Simulation summary

DFT (r2SCAN) predicts that RaBePO₄F in Cc has a principal EFG component V_zz at the P site of -1.70 ×10²¹ V/m², an asymmetry parameter η of the P EFG tensor of 0.03, a principal EFG component V_zz at the F site of 4.91 ×10²¹ V/m² and an asymmetry parameter η of the F EFG tensor of 0.08.